{"formula": "bare Cu(111)", "case": "bis(ethylcyclopentadienyl)ruthenium adsorbed on a full inhibitor layer of CF3COOH (bound by CF3COOH → C2O2F3* + ½ H2; 6.1 per nm²), 1.48 nm² cell", "xc": "r2SCAN+rVV10", "remark": "the adsorbed precursor is ionized, so this holds only at about one per cell", "d(H_mol···F_inh), shortest [Å]": 2.27, "z(Ru, precursor) − z(top heavy atom, undisturbed layer) [Å]": 3.6, "q_Bader of the adsorbed molecule [e]": 0.41}